Calculated properties

When a vacancy of Al next to a vacancy of O in theta-Al2O3 in C2/m (in its lowest form at each charge) is calculated with DD-r²SCAN (remark: the supercell may bias an open shell's anisotropy; not checked against measurements), the rate of change of formation energy with (001) in-plane biaxial tensile strain at charge 0 is 166 meV/% and the dE_f/dε (uniaxial stress ∥ [100], tensile ε > 0, q = 0) is 41 meV/%.